With harmonic transition-state theory on RPBE//rev-vdW-DF2, we obtain for the elementary step HCOOH* → HCOO* + H* over Ru(0001) in the presence of 1.3 adsorbed PhEt molecules per nm² (1.59 nm² cell, PhEt: ethylbenzene) (remark: any barrier to entering the layer is left out) a base-10 logarithm of the reaction probability per incident gas molecule at 300 °C, if not blocked by the layer of -5.1.